DFT results

| formula | symmetry | system | functional | remark | result |
|---|---|---|---|---|---|
| Si2CN4 | Aea2 | interstitial Ti, with the pure elements as reservoirs | r2SCAN with HSE06 band edges | a lower state may be missing; not checked against measurements | formation energy with Fermi level in mid gap 0.67 eV; most stable charge with Fermi level in mid gap 0.00 e |
| AlIn₃As₄ | P-43m, No. 215 | platinum interstitial, an ordered alloy, with the pure elements as reservoirs | rev-vdW-DF2 with HSE06 band edges | a lower state may be missing; not checked against measurements | formation energy with Fermi level in mid gap 1.42 eV; most stable charge with Fermi level in mid gap 0.00 e |
| rutile magnesium fluoride | - | substitutional rhodium on the magnesium site, with the pure elements as reservoirs | HSE06 | a hybrid suits this metal reservoir poorly; not checked against measurements | formation energy with Fermi level in mid gap 7.04 eV; most stable charge with Fermi level in mid gap 0.00 e; formation energy with Fermi level at valence band top (charge +2) 1.59 eV; formation energy with Fermi level at valence band top (charge +1) 2.39 eV; formation energy with Fermi level at valence band top (charge 0) 7.04 eV; formation energy with Fermi level at valence band top (charge -1) 13.72 eV |
| bromellite (beryllia) | - | substitutional cerium on the beryllium site, with the pure elements as reservoirs | r2SCAN with HSE06 band edges | not checked against measurements | formation energy with Fermi level in mid gap 5.65 eV; most stable charge with Fermi level in mid gap 1 e |
| InAlP2 | P-4m2 | vanadium (V, which isn't a vacancy) on Al's site, with the pure elements as reservoirs | r2SCAN with HSE06 band edges | not checked against measurements | formation energy with Fermi level in mid gap 1.02 eV; most stable charge with Fermi level in mid gap 0.00 e |
| orthorhombic antimony sulfide | - | substitutional strontium on the antimony site, on the 4c site with 6 S neighbours at a mean 2.84 Å, with the pure elements as reservoirs | r2SCAN+rVV10 with HSE06 band edges | not checked against measurements | formation energy with Fermi level in mid gap -4.21 eV; most stable charge with Fermi level in mid gap -1 e |
| CdMg₃Te₄ | P-43m, No. 215 | substitutional tantalum on the cadmium site, an ordered alloy, with the pure elements as reservoirs | rev-vdW-DF2 with HSE06 band edges | not checked against measurements | formation energy with Fermi level in mid gap 3.10 eV; most stable charge with Fermi level in mid gap 1 e |
| HZO | P-1, No. 2 | platinum interstitial, an ordered alloy, with the pure elements as reservoirs | r2SCAN with HSE06 band edges | a lower state may be missing; not checked against measurements | formation energy with Fermi level in mid gap 3.93 eV; most stable charge with Fermi level in mid gap 2 e |
| Al₃InP₄ | P-43m, No. 215 | substitutional antimony on the aluminum site, an ordered alloy, with the pure elements as reservoirs | rev-vdW-DF2 with HSE06 band edges | not checked against measurements | formation energy with Fermi level in mid gap 2.99 eV; most stable charge with Fermi level in mid gap 1 e |
| cubic aluminium phosphide | - | substitutional selenium on the phosphorus site, with the pure elements as reservoirs | r2SCAN with HSE06 band edges | not checked against measurements | formation energy with Fermi level in mid gap -0.45 eV; most stable charge with Fermi level in mid gap 1 e |
| rocksalt lead(II) selenide | - | substitutional beryllium on the lead site, with the pure elements as reservoirs | rev-vdW-DF2 with HSE06 band edges | not checked against measurements | formation energy with Fermi level in mid gap 0.67 eV; most stable charge with Fermi level in mid gap 0.00 e |
| Ta3N5 | Cmcm | Pt on Ta's site, on the 8f site with 6 N neighbours at a mean 2.09 Å, with the pure elements as reservoirs | HSE06 | a hybrid suits this metal reservoir poorly; not checked against measurements | formation energy with Fermi level in mid gap 7.26 eV; most stable charge with Fermi level in mid gap -1 e; formation energy with Fermi level at valence band top (charge +3) 4.33 eV; formation energy with Fermi level at valence band top (charge -1) 8.39 eV; formation energy with Fermi level at valence band top (charge -3) 12.61 eV |